Computed values

## melt-quenched amorphous Se0.344S0.281Sb0.25Ge0.125
r²SCAN+D3 results
remark: a learned potential made the glass
formation energy: -0.225 eV/atom

## melt-quenched amorphous La0.5Si0.28Al0.22Ox
r2SCAN meta-GGA results
remark: a learned potential made the glass
formation energy: -3.391 eV/atom

## melt-quenched amorphous Te0.59S0.23Sb0.12Si0.06
r²SCAN+D3 results
remark: a learned potential made the glass
formation energy: -0.0878 eV/atom

## melt-quenched amorphous S0.374Ge0.31As0.27Se0.046
r²SCAN+D3 results
remark: a learned potential made the glass
formation energy: -0.0938 eV/atom

## melt-quenched amorphous Al0.5La0.45Si0.05Ox
r2SCAN meta-GGA results
remark: a learned potential made the glass
formation energy: -3.394 eV/atom

## melt-quenched amorphous Se0.4As0.35Sb0.25
r²SCAN+D3 results
remark: a learned potential made the glass
formation energy: -0.0360 eV/atom

## melt-quenched amorphous silicon aluminum scandium oxynitride (Si0.72Al0.17Sc0.11O1.132N0.485)
r2SCAN meta-GGA results
remark: a learned potential made the glass
formation energy: -2.383 eV/atom

## melt-quenched amorphous aluminum silicon oxynitride (Al0.6Si0.4O1.3N0.266)
r2SCAN meta-GGA results
remark: a learned potential made the glass
formation energy: -2.665 eV/atom

## amorphous Si58Sr42 oxide
r2SCAN meta-GGA results
remark: a learned potential made the glass
formation energy: -3.112 eV/atom

## melt-quenched amorphous La0.59Si0.41Ox
r2SCAN meta-GGA results
remark: a learned potential made the glass
formation energy: -3.432 eV/atom

## melt-quenched amorphous Te0.454Se0.256As0.18Si0.11
r²SCAN+D3 results
remark: a learned potential made the glass
formation energy: -0.0320 eV/atom

## melt-quenched amorphous Te0.85As0.15
r²SCAN+D3 results
remark: a learned potential made the glass
formation energy: 0.120 eV/atom

## melt-quenched amorphous silicon aluminum oxynitride (Si0.63Al0.37O1.298N0.345)
r2SCAN meta-GGA results
remark: a learned potential made the glass
formation energy: -2.513 eV/atom

## amorphous Ge20Si10Te70
r²SCAN+D3 results
remark: a learned potential made the glass
formation energy: 0.0392 eV/atom

## amorphous Sb25Ga15Te60
r²SCAN+D3 results
remark: a learned potential made the glass
formation energy: -0.108 eV/atom

## melt-quenched amorphous Te0.342Ge0.29Se0.248Sb0.12
r²SCAN+D3 results
remark: a learned potential made the glass
formation energy: -0.0479 eV/atom